Hf3InN (Cmcm); r²SCAN; density of states within about 0.4 eV of the Fermi energy: 0.464 states/eV per atom
Pt₃Al (I4/mcm, tetragonal), gold on the platinum site (Au_Pt) (site 1 of 2), 1 of 24 replaced; HSE12; density of states within about 0.4 eV of the Fermi energy: 0.358 states/eV per atom
La₂Ir₄GeAs₃ (P4̄m2, tetragonal), neutral antisite germanium on the arsenic sublattice (Ge_As) (5-fold site), simulation box of 30 atoms; r²SCAN; density of states within about 0.4 eV of the Fermi energy: 0.481 states/eV per atom
La5Pd2Al (Fmmm), Sn substituting for Al, 1 in 4; rev-vdW-DF2; density of states within about 0.4 eV of the Fermi energy: 1.190 states/eV per atom
Ru₂AlSi (P4/mmm, tetragonal), iridium on the ruthenium site (Ir_Ru), 1 of 16 replaced; MVS; density of states within about 0.4 eV of the Fermi energy: 0.350 states/eV per atom
HfVPd3Te10 (P1); DFT-LDA; density of states within about 0.4 eV of the Fermi energy: 0.507 states/eV per atom; spin polarisation near the Fermi level: 14.58 %; max. atomic spin moment ms: 0.769 Bohr magnetons
BaIr₂BAs (I4mm, tetragonal), germanium on the arsenic site (Ge_As), 1 of 5 replaced; r²SCAN-L; density of states within about 0.4 eV of the Fermi energy: 0.383 states/eV per atom
MgAuAg3 (C2/c), Li substituting for Mg, 1 in 6; HSE; density of states within about 0.4 eV of the Fermi energy: 0.229 states/eV per atom
Sn5Te6 (C2/m); rVV10; density of states within about 0.4 eV of the Fermi energy: 0.530 states/eV per atom
Sc2SbTe (R-3m), neutral Sb vacancy, 28-atom cell; r²SCAN+D3(BJ)-ATM; density of states within about 0.4 eV of the Fermi energy: 0.591 states/eV per atom
WMo2Cr (P4/mmm), V substituting for Cr, 1 in 8; GGA-PBEsol; density of states within about 0.4 eV of the Fermi energy: 0.692 states/eV per atom
PtLi₆ (C2/m, monoclinic); r²SCAN; density of states within about 0.4 eV of the Fermi energy: 0.345 states/eV per atom